Simulation summary

1. amorphous InGaZnO4 (a-InGaZnO4), 11 O atoms (those within 4 Å of the defect) at an O vacancy (charge 0; the missing O was bonded to 2 Ga and 1 Zn; nearest metals Ga at 1.1 Å, Zn at 2.1 Å, Ga at 2.8 Å, Ga at 3.0 Å and Ga at 3.2 Å): DFT (r2SCAN) (remark: not checked against measurements; a learned potential made the glass) mean initial-state chemical shift in O 1s binding energy with respect to the same sites in the defect-free host 0.03 eV